Na4LaSc3Se8 (space group No. 166); r²SCAN; first-neighbor distance r(Sc–Se): 2.75 Å; first-neighbor distance r(Na–Se): 2.89 Å; first-neighbor distance r(La–Se): 2.93 Å
LiGd2FeO6 (space group No. 148); r²SCAN+U; first-neighbor distance r(Fe–O): 1.84 Å; first-neighbor distance r(Li–O): 2.01 Å; first-neighbor distance r(Gd–O): 2.29 Å
SrCrF6 (space group No. 225); r²SCAN+U; first-neighbor distance r(Cr–F): 1.82 Å; first-neighbor distance r(Sr–F): 2.41 Å
HfTaRu2 (space group No. 225); r²SCAN; first-neighbor distance r(Hf–Ru): 2.76 Å; first-neighbor distance r(Ta–Ru): 2.76 Å
Ba3Bi4O (space group No. 14); r²SCAN+rVV10; first-neighbor distance r(Ba–O): 2.46 Å; Bi–Bi nearest-neighbor distance: 3.04 Å
C4H10ClN (space group No. 62); r²SCAN+rVV10; first-neighbor distance r(H–N): 1.05 Å; first-neighbor distance r(C–H): 1.09 Å; first-neighbor distance r(H–Cl): 2.03 Å
Fe2Pt (space group No. 141); r²SCAN; Fe–Fe nearest-neighbor distance: 2.63 Å; first-neighbor distance r(Fe–Pt): 2.63 Å
Ca2AuGa5 (space group No. 63); r²SCAN; first-neighbor distance r(Au–Ga): 2.52 Å; Ga–Ga nearest-neighbor distance: 2.56 Å; first-neighbor distance r(Ca–Ga): 3.06 Å; first-neighbor distance r(Ca–Au): 3.19 Å